{"formula": "Mg2AlSbTe2", "sg": "Imm2", "case": "wavelength: 2090", "xc": "at 2090 nm, r2SCAN carried to HSE06's gap by Miller's rule", "largest phase-matched effective d at 2090 nm [pm/V]": 14.04, "phase-matched d²/n³ at 2090 nm [pm²/V²]": 12.181, "powder's d at 2090 nm [pm/V]": 19.95, "largest d for like polarisations at 2090 nm [pm/V]": 29.14}
{"formula": "Ga4GeS4", "sg": "Cc", "case": "wavelength: 2090", "xc": "at 2090 nm, r2SCAN carried to HSE06's gap by Miller's rule", "largest phase-matched effective d at 2090 nm [pm/V]": 4.60, "phase-matched d²/n³ at 2090 nm [pm²/V²]": 1.27, "powder's d at 2090 nm [pm/V]": 13.36, "largest d for like polarisations at 2090 nm [pm/V]": 24.51}